First-principles data

monoclinic Ni<sub>2</sub>Si<sub>7</sub>P<sub>7</sub> in C2 by DFT-PBE => formation energy per atom -0.23 eV/atom
rhombohedral Ni<sub>15</sub>Re<sub>2</sub>Gd<sub>2</sub> in R-3m by DFT (r2SCAN) => formation energy per atom -0.14 eV/atom
hexagonal Rb<sub>2</sub>Te<sub>2</sub> in P-62m by r²SCAN+rVV10 => formation energy per atom -1.00 eV/atom
rhombohedral Tl<sub>3</sub>KF<sub>6</sub> in R3 by hybrid DFT (HSE06) => formation energy per atom -2.07 eV/atom
RbSnF3 in P63mc by hybrid DFT (HSE06) => formation energy per atom -2.52 eV/atom
orthorhombic Fe<sub>3</sub>O<sub>4</sub> in Imma by r²SCAN+rVV10 => formation energy per atom -1.68 eV/atom [expt.: Fe3O4 (magnetite, Fd-3m): formation enthalpy = -1120.9 kJ/mol (298 K)]
tetragonal ZrH<sub>2</sub>B<sub>2</sub>O<sub>4</sub> in P-4m2 by r²SCAN+D4 => formation energy per atom -2.04 eV/atom
tetragonal WTl<sub>2</sub>Cl<sub>6</sub> in I4/mmm by DFT (r2SCAN) => formation energy per atom -1.17 eV/atom
Na3SbS4 in I-42m by DFT-PBE => formation energy per atom -0.76 eV/atom
KEuCo2O6 in P4/mmm by DFT (r2SCAN) => formation energy per atom -1.68 eV/atom
hexagonal V<sub>2</sub>CsF<sub>6</sub> in P6<sub>3</sub>/mmc by r²SCAN+U => formation energy per atom -3.09 eV/atom
trigonal Sn<sub>2</sub>InCsTe<sub>6</sub> in P-31m by r²SCAN+rVV10 => formation energy per atom -0.40 eV/atom
monoclinic Ti<sub>8</sub>P<sub>15</sub> in Pm by DFT (r2SCAN) => formation energy per atom -0.89 eV/atom
hexagonal Mg<sub>3</sub>BN<sub>3</sub> by DFT-PBE => formation energy per atom -0.85 eV/atom
tetragonal Th<sub>2</sub>YS<sub>4</sub> in P4/mmm by DFT (r2SCAN) => formation energy per atom -2.17 eV/atom
orthorhombic FeCu<sub>3</sub>K<sub>2</sub>S<sub>4</sub> in C222 by DFT (r2SCAN) => formation energy per atom -0.81 eV/atom